First-principles data

[PBEsol on r²SCAN+rVV10 geometries] M-phase (P21/c) ZrO₂ (1̄11) film with 6 layers of metal ions and vacuum on both sides, with 2 H2O taken up on each face, doped with 2 Gd for Zr and 1 O vacancy per 44 Å² cell, dopants in the middle layers (remark: not checked against measurements): ΔE_sol (host + bixbyite Gd₂O₃ → doped host + monoclinic ZrO₂) = 0.618 eV per Gd